r²SCAN+rVV10 run on CuC4ONH7Cl in C2/m finished: elastic stiffness constant C44 = 3.7 GPa, elastic stiffness constant C55 = 11.4 GPa, elastic stiffness constant C66 = 5.1 GPa, elastic stiffness constant C15 = -3.9 GPa, elastic stiffness constant C25 = 3.0 GPa, elastic stiffness constant C35 = -0.7 GPa
r2SCAN run on Sc2PtSn2 in C2/m finished: elastic stiffness constant C44 = 53.1 GPa, elastic stiffness constant C55 = 39.8 GPa, elastic stiffness constant C66 = 37.1 GPa, elastic stiffness constant C15 = -2.0 GPa, elastic stiffness constant C25 = 10.8 GPa, elastic stiffness constant C35 = 8.6 GPa
r²SCAN+rVV10 run on La4Se3S in Cmmm finished: elastic stiffness constant C44 = 18.6 GPa, elastic stiffness constant C55 = 84.3 GPa, elastic stiffness constant C66 = 19.5 GPa
r2SCAN run on CaGe in Cmcm finished: elastic stiffness constant C44 = 35.8 GPa, elastic stiffness constant C55 = 49.0 GPa, elastic stiffness constant C66 = 30.5 GPa
r2SCAN run on Sr8ZnIn2 in C2/m finished: elastic stiffness constant C11 = 28.8 GPa, elastic stiffness constant C12 = 12.9 GPa, elastic stiffness constant C13 = 9.5 GPa, elastic stiffness constant C22 = 38.2 GPa, elastic stiffness constant C23 = 14.5 GPa, elastic stiffness constant C33 = 30.2 GPa
r2SCAN run on cubic perovskite thallium magnesium fluoride finished: elastic stiffness constant C11 = 128 GPa, elastic stiffness constant C12 = 56.6 GPa, elastic stiffness constant C44 = 47.3 GPa
r2SCAN run on Sc2Pd2Zn3 in C2/m finished: elastic stiffness constant C44 = 61.1 GPa, elastic stiffness constant C55 = 46.1 GPa, elastic stiffness constant C66 = 21.9 GPa, elastic stiffness constant C15 = -5.1 GPa, elastic stiffness constant C25 = 4.3 GPa, elastic stiffness constant C35 = 16.9 GPa
r²SCAN+rVV10 run on Cs2AgNbS4 in Fddd finished: elastic stiffness constant C11 = 65.0 GPa, elastic stiffness constant C12 = 13.2 GPa, elastic stiffness constant C13 = 7.8 GPa, elastic stiffness constant C22 = 25.4 GPa, elastic stiffness constant C23 = 12.3 GPa, elastic stiffness constant C33 = 26.4 GPa
r2SCAN run on Ni8Cu in I4/mmm finished: elastic stiffness constant C11 = 364 GPa, elastic stiffness constant C12 = 100 GPa, elastic stiffness constant C13 = 173 GPa, elastic stiffness constant C33 = 293 GPa, elastic stiffness constant C44 = 128 GPa, elastic stiffness constant C66 = 60.9 GPa
r2SCAN run on La4N2Se2S in C2/m finished: elastic stiffness constant C11 = 101 GPa, elastic stiffness constant C12 = 34.8 GPa, elastic stiffness constant C13 = 22.0 GPa, elastic stiffness constant C22 = 119 GPa, elastic stiffness constant C23 = 37.3 GPa, elastic stiffness constant C33 = 112 GPa
r2SCAN run on TiCu2Ga3 in Cmmm finished: elastic stiffness constant C11 = 204 GPa, elastic stiffness constant C12 = 94.9 GPa, elastic stiffness constant C13 = 80.4 GPa, elastic stiffness constant C22 = 183 GPa, elastic stiffness constant C23 = 89.1 GPa, elastic stiffness constant C33 = 212 GPa
r2SCAN run on LaPt3Ga2 in P6/mmm finished: elastic stiffness constant C11 = 258 GPa, elastic stiffness constant C12 = 94.9 GPa, elastic stiffness constant C13 = 109 GPa, elastic stiffness constant C33 = 305 GPa, elastic stiffness constant C44 = 61.7 GPa
r2SCAN run on HfZr3Al8 in P3m1 finished: elastic stiffness constant C11 = 264 GPa, elastic stiffness constant C12 = 50.9 GPa, elastic stiffness constant C13 = 59.6 GPa, elastic stiffness constant C33 = 243 GPa, elastic stiffness constant C44 = 96.9 GPa, elastic stiffness constant C14 = -1.2 GPa
r2SCAN run on PdPtBi in C2/m finished: elastic stiffness constant C46 = -10.2 GPa
r2SCAN run on SrPtGe2Si in I4mm finished: elastic stiffness constant C11 = 143 GPa, elastic stiffness constant C12 = 62.7 GPa, elastic stiffness constant C13 = 72.2 GPa, elastic stiffness constant C33 = 153 GPa, elastic stiffness constant C44 = 51.8 GPa, elastic stiffness constant C66 = 42.5 GPa
r2SCAN run on MoSi in Pnma finished: elastic stiffness constant C11 = 354 GPa, elastic stiffness constant C12 = 135 GPa, elastic stiffness constant C13 = 156 GPa, elastic stiffness constant C22 = 400 GPa, elastic stiffness constant C23 = 124 GPa, elastic stiffness constant C33 = 518 GPa
r2SCAN run on Ca3SiP4 in Pnma finished: elastic stiffness constant C44 = 22.6 GPa, elastic stiffness constant C55 = 24.3 GPa, elastic stiffness constant C66 = 46.1 GPa
r²SCAN+rVV10 run on C13H9NO4 in P-1 finished: elastic stiffness constant C24 = 0.5 GPa, elastic stiffness constant C25 = -1.3 GPa, elastic stiffness constant C26 = -1.4 GPa, elastic stiffness constant C34 = -0.7 GPa, elastic stiffness constant C35 = 3.9 GPa, elastic stiffness constant C36 = 4.0 GPa
r2SCAN run on CaAgAl3 in Cmcm finished: elastic stiffness constant C11 = 112 GPa, elastic stiffness constant C12 = 61.0 GPa, elastic stiffness constant C13 = 30.5 GPa, elastic stiffness constant C22 = 100 GPa, elastic stiffness constant C23 = 59.6 GPa, elastic stiffness constant C33 = 115 GPa
r2SCAN run on LaB2O4F in Pbca finished: elastic stiffness constant C44 = 64.6 GPa, elastic stiffness constant C55 = 13.8 GPa, elastic stiffness constant C66 = 23.8 GPa
r2SCAN run on La2Pt3AgSi4 in P-4m2 finished: elastic stiffness constant C11 = 234 GPa, elastic stiffness constant C12 = 74.4 GPa, elastic stiffness constant C13 = 109 GPa, elastic stiffness constant C33 = 219 GPa, elastic stiffness constant C44 = 77.6 GPa, elastic stiffness constant C66 = 45.8 GPa
r2SCAN run on SrMgZn2O4 in I-42m finished: elastic stiffness constant C11 = 247 GPa, elastic stiffness constant C12 = 101 GPa, elastic stiffness constant C13 = 91.3 GPa, elastic stiffness constant C33 = 81.3 GPa, elastic stiffness constant C44 = 46.4 GPa, elastic stiffness constant C66 = 34.8 GPa
r2SCAN run on La3Zn3Si in Imm2 finished: elastic stiffness constant C44 = 25.3 GPa, elastic stiffness constant C55 = 25.6 GPa, elastic stiffness constant C66 = 32.5 GPa
r²SCAN+rVV10 run on C16H10CdCl2N10S2 in P-1 finished: elastic stiffness constant C45 = 5.1 GPa, elastic stiffness constant C46 = 0.5 GPa, elastic stiffness constant C56 = -0.8 GPa